Simulation summary

According to binary-encounter-Bethe (BEB) theory on Hartree-Fock orbitals with an ωB97M-V threshold, gaseous Ir(OMe)2 (name: dimethoxoiridium) (remark: not checked against measurements; Hartree-Fock's electronic state may differ from DFT's; a ground state's spin is unsure) has a maximum total EI cross section of 13.9 Å² and an E(σ_max) for electron-impact ionization of 83 eV.
According to PBEsol on r²SCAN geometries, interstitial Bi in amorphous Si3N4 (Fermi level in the centre of the gap) (remark: not checked against measurements; a learned potential made the glass; the guest binds to a flaw of the glass in some cells) has a ground-state charge state of 1 e.